CsPaAs₂ (R3̄m, No. 166)
functional: r2SCAN+rVV10
calculated lowest direct bandgap: 1.35 eV

CsCuMoTe₄ (I4̄, No. 82)
functional: r2SCAN+rVV10
G: 12 GPa
Young's modulus of elasticity: 31 GPa